Simulation summary

- silicon dangling bond back-bonded to three carbon atoms near the interface of SiO2 on the polar basal faces of 4H-SiC (model #2), in the 4H-SiC, 0.8 Å away from interface 1 with SiO2, Si face (0001): TASK (remark: one site in one model; shallow levels aren't counted) stable charge with the Fermi level at the VBM of 4H-SiC 1 e, stable charge with the Fermi level at the CBM of 4H-SiC -1 e